{"formula": "CH2(ads) → CH(ads) + H(ads) on Al/Cu-terminated θ-CuAl2(101)", "xc": "harmonic transition-state theory on RPBE//rev-vdW-DF2", "decadic logarithm of the forward rate coefficient in s⁻¹ at 200 °C": 1.1, "decadic logarithm of the forward rate coefficient in s⁻¹ at 300 °C": 3.1, "decadic logarithm of the forward rate coefficient in s⁻¹ at 400 °C": 4.6, "log10 of the reverse rate constant in s⁻¹ at 300 °C, per site at unit coverages": 6.2}
{"formula": "elementary step Ru(cyclo[CH2CHCHCHCHCH])(CO)3(ads) → Ru(CO)3(ads) + cyclo[CH2CHCHCHCHCH](ads) on the Ru(10-15) surface", "xc": "harmonic transition-state theory on r²SCAN+rVV10//rev-vdW-DF2", "remark": "the same calculation in rev-vdW-DF2 missed its lab check on barriers; an adsorbate's ring lies on the surface, and has nearly left its metal", "decadic logarithm of the forward rate coefficient in s⁻¹ at 200 °C": 9.1, "decadic logarithm of the forward rate coefficient in s⁻¹ at 300 °C": 9.8, "decadic logarithm of the forward rate coefficient in s⁻¹ at 400 °C": 10.3}
{"formula": "the reaction AlH2Cl* → AlH2* + Cl* on Al/Ru-terminated RuAl(110)", "xc": "harmonic transition-state theory on r²SCAN+rVV10//rev-vdW-DF2", "remark": "the same calculation in rev-vdW-DF2 missed its lab check on barriers; the slab's lower magnetic state isn't used", "decadic logarithm of the forward rate coefficient in s⁻¹ at 200 °C": -0.1, "decadic logarithm of the forward rate coefficient in s⁻¹ at 300 °C": 2.1, "decadic logarithm of the forward rate coefficient in s⁻¹ at 400 °C": 3.6, "log10 of the reverse rate constant in s⁻¹ at 300 °C, per site at unit coverages": 10.3, "log10 of the reactive sticking coefficient at 300 °C": 0.0}
{"formula": "the reaction CH3CO* → CH3* + CO* on Rh(111) precovered with 11.9 O per nm²", "case": "1.01 nm² cell", "xc": "harmonic transition-state theory on optB88-vdW//rev-vdW-DF2", "remark": "the same calculation in rev-vdW-DF2 missed its lab check on clean surfaces' barriers", "decadic logarithm of the forward rate coefficient in s⁻¹ at 200 °C": -1.0, "decadic logarithm of the forward rate coefficient in s⁻¹ at 300 °C": 1.4, "decadic logarithm of the forward rate coefficient in s⁻¹ at 400 °C": 3.1, "log10 of the reverse rate constant in s⁻¹ at 300 °C, per site at unit coverages": -2.6}
{"formula": "reaction Ni(Me-amd)2* → Ni(CH3NC(CH3)NCH2)(Me-amd)* + H* on Ni/Si-terminated NiSi(111) precovered with 2.6 H per nm²", "case": "1.54 nm² cell, Me-amd: N,N'-dimethylacetamidinate", "xc": "harmonic transition-state theory on r²SCAN+rVV10//rev-vdW-DF2", "remark": "the same calculation in rev-vdW-DF2 missed its lab check on clean surfaces' barriers; may be too fast, as any rise to the separated fragments isn't counted", "decadic logarithm of the forward rate coefficient in s⁻¹ at 200 °C": 3.9, "decadic logarithm of the forward rate coefficient in s⁻¹ at 300 °C": 5.5, "decadic logarithm of the forward rate coefficient in s⁻¹ at 400 °C": 6.6, "decadic logarithm of the reactive sticking coefficient at 300 °C in the absence of blocking by the layer": 0.0}
{"formula": "Hf(NH)I3* + H* -> Hf(NH)I2* + HI* on Hf/N-terminated HfN (100)", "xc": "harmonic transition-state theory on RPBE//rev-vdW-DF2", "remark": "freeing the products takes more than this barrier; a reactant or product has no intact minimum", "log10 of the forward rate constant in s⁻¹ at 200 °C, per site at unit coverages": -18.0, "log10 of the forward rate constant in s⁻¹ at 300 °C, per site at unit coverages": -12.6, "log10 of the forward rate constant in s⁻¹ at 400 °C, per site at unit coverages": -8.7}
{"formula": "surface reaction SiH3N(CH3)2* → SiH2N(CH3)2* + H* on silicon-terminated TaSi2(10-12) precovered with 3.9 N(CH3)2/nm²", "case": "1.53 nm² cell", "xc": "harmonic transition-state theory on rev-vdW-DF2", "remark": "this method missed its lab check on clean surfaces' barriers; an adsorbed state may be short-lived; it may split as it lands; the layer rearranges into a higher form than its reference, and a lower one may exist; no saddle, as the path falls straight to the products; may be too fast, as any rise to the separated fragments isn't counted", "decadic logarithm of the forward rate coefficient in s⁻¹ at 200 °C": 10.7, "decadic logarithm of the forward rate coefficient in s⁻¹ at 300 °C": 10.5, "decadic logarithm of the forward rate coefficient in s⁻¹ at 400 °C": 10.4}
{"formula": "Ni(CO)4* → Ni(CO)3* + CO* on the (110) face of NiAl, Al/Ni-terminated, with 4.3 C2H5 nm⁻² preadsorbed", "case": "0.94 nm² cell", "xc": "harmonic transition-state theory on rev-vdW-DF2", "remark": "this method missed its lab check on clean surfaces' barriers; the layer rearranges into a higher form than its reference, and a lower one may exist; may be too fast, as any rise to the separated fragments isn't counted", "decadic logarithm of the forward rate coefficient in s⁻¹ at 200 °C": 10.9, "decadic logarithm of the forward rate coefficient in s⁻¹ at 300 °C": 11.2, "decadic logarithm of the forward rate coefficient in s⁻¹ at 400 °C": 11.4}
{"formula": "the reaction Al(MeCp)I2* → Al(MeCp)I* + I* on Al-terminated D023-ZrAl3(110)", "xc": "harmonic transition-state theory on RPBE//rev-vdW-DF2", "decadic logarithm of the forward rate coefficient in s⁻¹ at 200 °C": 11.9, "decadic logarithm of the forward rate coefficient in s⁻¹ at 300 °C": 12.1, "decadic logarithm of the forward rate coefficient in s⁻¹ at 400 °C": 12.2, "log10 of the reverse rate constant in s⁻¹ at 300 °C, per site at unit coverages": 7.5, "log10 of the reactive sticking coefficient at 300 °C": 0.0}
{"formula": "reaction SiHCl3* → SiHCl2* + Cl* on Si-terminated IrSi(011) (axes b < a < c) precovered with 3.8 PF3 per nm²", "case": "1.57 nm² cell", "xc": "harmonic transition-state theory on rev-vdW-DF2", "remark": "this method missed its lab check on clean surfaces' barriers; a lower path, on which other bonds change too, may exist; may be too fast, as any rise to the separated fragments isn't counted", "decadic logarithm of the forward rate coefficient in s⁻¹ at 200 °C": -1.0, "decadic logarithm of the forward rate coefficient in s⁻¹ at 300 °C": 1.2, "decadic logarithm of the forward rate coefficient in s⁻¹ at 400 °C": 2.8, "decadic logarithm of the reactive sticking coefficient at 300 °C in the absence of blocking by the layer": -12.1}
{"formula": "reaction Co(cyclo[C(CHCH3)CHCHCHCH])(EtCp)* → Co(EtCp)* + cyclo[C(CHCH3)CHCHCHCH]* on Co/Si-terminated CoSi2(110)", "xc": "harmonic transition-state theory on r²SCAN+rVV10//rev-vdW-DF2", "remark": "the same calculation in rev-vdW-DF2 missed its lab check on barriers", "decadic logarithm of the forward rate coefficient in s⁻¹ at 200 °C": 8.7, "decadic logarithm of the forward rate coefficient in s⁻¹ at 300 °C": 9.6, "decadic logarithm of the forward rate coefficient in s⁻¹ at 400 °C": 10.3, "log10 of the reverse rate constant in s⁻¹ at 300 °C, per site at unit coverages": -8.9}
{"formula": "the reaction CH3CCH2* → CH3CCH* + H* on Si/Ti-terminated C54-TiSi2(131) (axes a < b < c)", "xc": "harmonic transition-state theory on r²SCAN+rVV10//rev-vdW-DF2", "remark": "the same calculation in rev-vdW-DF2 missed its lab check on barriers", "decadic logarithm of the forward rate coefficient in s⁻¹ at 200 °C": 9.2, "decadic logarithm of the forward rate coefficient in s⁻¹ at 300 °C": 9.9, "decadic logarithm of the forward rate coefficient in s⁻¹ at 400 °C": 10.5, "log10 of the reverse rate constant in s⁻¹ at 300 °C, per site at unit coverages": 8.3}
{"formula": "cyclo[CH2CH2CH2CH2CHCH](ads) → cyclo[CH2CH2CH2CHCHCH](ads) + H(ads) on Mo/Si-terminated MoSi2(110) (tetragonal phase)", "xc": "harmonic transition-state theory on rev-vdW-DF2", "remark": "this method missed its lab check on barriers", "decadic logarithm of the forward rate coefficient in s⁻¹ at 200 °C": 6.6, "decadic logarithm of the forward rate coefficient in s⁻¹ at 300 °C": 7.8, "decadic logarithm of the forward rate coefficient in s⁻¹ at 400 °C": 8.6, "log10 of the reverse rate constant in s⁻¹ at 300 °C, per site at unit coverages": 8.8, "log10 of the reactive sticking coefficient at 300 °C": 0.0}
{"formula": "Ir(hfac)(ads) + H(ads) → Ir(ads) + Hhfac(ads) on Ir(100)", "case": "Hhfac: hexafluoroacetylacetone (enol), hfac: hexafluoroacetylacetonate", "xc": "harmonic transition-state theory on optB88-vdW//rev-vdW-DF2", "remark": "the same calculation in rev-vdW-DF2 missed its lab check on barriers; only an estimate, as no saddle converged", "log10 of the forward rate constant in s⁻¹ at 200 °C, per site at unit coverages": 1.9, "log10 of the forward rate constant in s⁻¹ at 300 °C, per site at unit coverages": 4.0, "log10 of the forward rate constant in s⁻¹ at 400 °C, per site at unit coverages": 5.5, "log10 of the reverse rate constant in s⁻¹ at 300 °C, per site at unit coverages": 4.6}
{"formula": "splitting of surface-bound SiCl4 into adsorbed SiCl3 and one chlorine adatom on the silicon-terminated (10-12) face of NbSi2 precovered with 16.3 fluorine atoms per square nanometer", "case": "1.53 nm² cell", "xc": "harmonic transition-state theory on rev-vdW-DF2", "remark": "this method missed its lab check on clean surfaces' barriers; the surface itself rearranges; the layer rearranges into a lower form than its reference; the layer has a lower arrangement that the search missed; the barrier may be too high, as the path starts above the reactants' lowest state; counts from the reactant's rearranged layer; the top may be too high, as its layer is in a higher form than the reactant's; may include a further rebuilding of the surface; may be too fast, as any rise to the separated fragments isn't counted", "decadic logarithm of the forward rate coefficient in s⁻¹ at 200 °C": -24.3, "decadic logarithm of the forward rate coefficient in s⁻¹ at 300 °C": -18.1, "decadic logarithm of the forward rate coefficient in s⁻¹ at 400 °C": -13.7}
{"formula": "reaction SiH3CH3* → SiH2CH3* + H* on Si-terminated MnP-type RhSi(011) (axes b < a < c) precovered with 4.4 CH2CHCH2 per nm²", "case": "1.58 nm² cell", "xc": "harmonic transition-state theory on optB88-vdW//rev-vdW-DF2", "remark": "the same calculation in rev-vdW-DF2 missed its lab check on clean surfaces' barriers; the barrier may be too high, as the path starts above the reactants' lowest state; the saddle is mainly another motion than the bond's breaking", "decadic logarithm of the forward rate coefficient in s⁻¹ at 200 °C": 0.7, "decadic logarithm of the forward rate coefficient in s⁻¹ at 300 °C": 2.4, "decadic logarithm of the forward rate coefficient in s⁻¹ at 400 °C": 3.6, "log10 of the reverse rate constant in s⁻¹ at 300 °C, per site at unit coverages": 2.7, "decadic logarithm of the reactive sticking coefficient at 300 °C in the absence of blocking by the layer": -9.1}
{"formula": "dissociation of adsorbed H2 into 2 adsorbed H on Al/Co-terminated CoAl(110) precovered with N(CH3)2 at 3.3 per nm²", "case": "0.91 nm² cell", "xc": "harmonic transition-state theory on rev-vdW-DF2", "remark": "this method missed its lab check on clean surfaces' barriers; the saddle is mainly another motion than the bond's breaking", "decadic logarithm of the forward rate coefficient in s⁻¹ at 200 °C": 10.8, "decadic logarithm of the forward rate coefficient in s⁻¹ at 300 °C": 11.0, "decadic logarithm of the forward rate coefficient in s⁻¹ at 400 °C": 11.1, "log10 of the reverse rate constant in s⁻¹ at 300 °C, per site at unit coverages": 0.7, "decadic logarithm of the reactive sticking coefficient at 300 °C in the absence of blocking by the layer": -1.2}
{"formula": "SiBr_ads + H_ads -> HBr_ads + Si_ads on Mo5Si3(110) (Si-terminated)", "xc": "harmonic transition-state theory on rev-vdW-DF2", "remark": "this method missed its lab check on barriers", "log10 of the forward rate constant in s⁻¹ at 200 °C, per site at unit coverages": -5.9, "log10 of the forward rate constant in s⁻¹ at 300 °C, per site at unit coverages": -2.5, "log10 of the forward rate constant in s⁻¹ at 400 °C, per site at unit coverages": -0.2, "log10 of the reverse rate constant in s⁻¹ at 300 °C, per site at unit coverages": 11.5}
{"formula": "the reaction Ti(CH3)(Cp)* → Ti(Cp)* + CH3* on Si/Ti-terminated Ti5Si3(0001)", "xc": "harmonic transition-state theory on RPBE//rev-vdW-DF2", "remark": "the program warned about an electronic state", "decadic logarithm of the forward rate coefficient in s⁻¹ at 200 °C": 9.9, "decadic logarithm of the forward rate coefficient in s⁻¹ at 300 °C": 10.5, "decadic logarithm of the forward rate coefficient in s⁻¹ at 400 °C": 11.0, "log10 of the reverse rate constant in s⁻¹ at 300 °C, per site at unit coverages": -0.6}
{"formula": "bond cleavage in HCHO* to yield CH2* and O* on Mo(110) with an acetylacetonate adlayer of 2.3 ligands nm⁻²", "case": "1.75 nm² cell, acac: acetylacetonate", "xc": "harmonic transition-state theory on optB88-vdW//rev-vdW-DF2", "remark": "the same calculation in rev-vdW-DF2 missed its lab check on clean surfaces' barriers; the layer has a lower arrangement that the search missed", "decadic logarithm of the forward rate coefficient in s⁻¹ at 200 °C": 8.2, "decadic logarithm of the forward rate coefficient in s⁻¹ at 300 °C": 9.1, "decadic logarithm of the forward rate coefficient in s⁻¹ at 400 °C": 9.7}
{"formula": "reaction SiH3CH3* → SiH2CH3* + H* on Si-terminated PtSi(011) (axes b < a < c) precovered with 4.4 PF3 per nm²", "case": "1.58 nm² cell", "xc": "harmonic transition-state theory on RPBE//rev-vdW-DF2", "remark": "the layer rearranges into a lower form than its reference; the layer has a lower arrangement that the search missed; counts from the reactant's rearranged layer; the search may have missed a lower arrangement of the layer; the reactant is unbound in this method, so this means little", "decadic logarithm of the forward rate coefficient in s⁻¹ at 200 °C": 0.0, "decadic logarithm of the forward rate coefficient in s⁻¹ at 300 °C": 1.9, "decadic logarithm of the forward rate coefficient in s⁻¹ at 400 °C": 3.2}
{"formula": "dissociation of adsorbed Co(CH2CHCH2)(CO)3 into adsorbed Co(CH2CHCH2)(CO)2 and CO on mixed Co/Si-terminated CoSi(100) precovered with 20.5 cobalt atoms per nm²", "case": "1.56 nm² cell", "xc": "harmonic transition-state theory on optB88-vdW//rev-vdW-DF2", "remark": "the same calculation in rev-vdW-DF2 missed its lab check on clean surfaces' barriers; an adsorbed state may be short-lived; it may split as it lands; the barrier may be far too high, as the top wasn't joined to the reactant; no saddle, as the path falls straight to the products; may be too fast, as any rise to the separated fragments isn't counted", "decadic logarithm of the forward rate coefficient in s⁻¹ at 200 °C": 9.9, "decadic logarithm of the forward rate coefficient in s⁻¹ at 300 °C": 10.5, "decadic logarithm of the forward rate coefficient in s⁻¹ at 400 °C": 11.0}
{"formula": "the reaction AlCl2F* → AlClF* + Cl* on Al-terminated Ni2Al3(10-11)", "xc": "harmonic transition-state theory on rev-vdW-DF2", "remark": "this method missed its lab check on barriers", "decadic logarithm of the forward rate coefficient in s⁻¹ at 200 °C": 8.0, "decadic logarithm of the forward rate coefficient in s⁻¹ at 300 °C": 8.9, "decadic logarithm of the forward rate coefficient in s⁻¹ at 400 °C": 9.5, "log10 of the reverse rate constant in s⁻¹ at 300 °C, per site at unit coverages": 9.6, "log10 of the reactive sticking coefficient at 300 °C": 0.0}
{"formula": "decomposition of MoCl* to Mo* and Cl* on the (110) surface of Mo3Si, Si-terminated and precovered with 5.9 Si per nm²", "case": "1.35 nm² cell", "xc": "harmonic transition-state theory on rev-vdW-DF2", "remark": "this method missed its lab check on clean surfaces' barriers; the surface itself rearranges", "decadic logarithm of the forward rate coefficient in s⁻¹ at 200 °C": 7.6, "decadic logarithm of the forward rate coefficient in s⁻¹ at 300 °C": 8.5, "decadic logarithm of the forward rate coefficient in s⁻¹ at 400 °C": 9.2}